Computed values

* Si dangling bond (backed by three C) with added NH2 near the interface of SiO2 on the polar faces of 4H-SiC (model 3), 0.7 Å into the 4H-SiC from interface 1, the Si face, (0001), of 4H-SiC against SiO2: r2SCAN (remark: one site in one model; the site was built around H, so may be tight; a lower structure may be missing; its depth differs with its charge; not checked against measurements) dissociation energy into the defect plus a free NH2 radical (positive if bound), charge 0 conserved 4.48 eV, binding energy (positive if bound) relative to a free NH2 radical (Fermi level at the VBM of 4H-SiC) 3.41 eV, binding energy (positive if bound) relative to a free NH2 radical (Fermi level at mid-gap of 4H-SiC) 4.48 eV, binding energy (positive if bound) relative to a free NH2 radical (Fermi level at the CBM of 4H-SiC) 4.32 eV